Computed values

| Compound | Space group | System | Functional | Remark | Result | measured |
|---|---|---|---|---|---|---|
| Y3SiBi2 | Cmcm | - | r²SCAN | - | net magnetic moment μ 0.00 μB per atom | - |
| V$_2$CrLiO$_6$ | C2/c, monoclinic | - | GGA-PBE | - | net magnetic moment μ 0.50 μB per atom | - |
| CrRbSb | P4/nmm, tetragonal | - | r2SCAN+rVV10 | - | net magnetic moment μ 1.33 μB per atom | - |
| HgMoHf$_2$ | Fm$\bar{3}$m, cubic | spin-restricted | r²SCAN | - | ΔH$_f$ -0.04 eV per atom | - |
| Tl2OsBr6 | I4/m | - | r²SCAN | - | atomic volume 30.8 A^3/atom | - |
| ε-tantalum mononitride | P6/mmm, hexagonal | - | r²SCAN | - | ΔH$_f$ -0.88 eV per atom | formation enthalpy = -59 kcal/mol (B35 type, 298 K) |
| CoNi$_2$O$_6$ | P$\bar{3}$1m, trigonal | - | r2SCAN+rVV10 | - | atomic volume 9.6 A^3/atom | - |
| PbAg$_2$SiSe$_4$ | I222, orthorhombic | - | r2SCAN+rVV10 | - | net magnetic moment μ 0.00 μB per atom | - |
| CaSiN2 | P41212 | - | HSE | - | ΔH$_f$ -1.28 eV per atom | - |
| CdAuGd | P$\bar{6}$2m, hexagonal | - | r²SCAN | - | density 11.20 g/cm^3; E$_{hull}$ (compound itself excluded from the hull) -49 meV/atom; atomisation energy per atom 3.53 eV per atom; total DOS at the Fermi energy 0.62 per eV per atom | - |
| BeAu$_2$ | I4/mmm, tetragonal | - | r²SCAN | - | compression modulus 152 GPa | - |
| Sr2FeNpO6 | P21/c | - | r2SCAN+U | - | maximum magnetic moment on an individual atom 3.38 Bohr magnetons; magnetisation μ$_{0M}$ 0.42 T; magnetic energy difference ΔE = E$_{other}$ − E$_{FM}$ (lowest-energy other order) 13 meV per magnetic atom | - |
| KSrTiOsO₆ | F-43m, No. 216 | - | r2SCAN+rVV10 | - | ΔH$_f$ -2.52 eV per atom | - |
| Si(OH)4 | I41/a | - | DD-r2SCANH | - | theoretical electronic band gap 10.88 eV | - |
| strontium hydride bromide (SrHBr) | P6$_3$/mmc, hexagonal | - | GGA-PBE | - | net magnetic moment μ 0.00 μB per atom | - |
| MnLaBaO$_4$ | P4/mmm, tetragonal | - | r²SCAN | the magnetic order is undecided | net magnetic moment μ 0.03 μB per atom | - |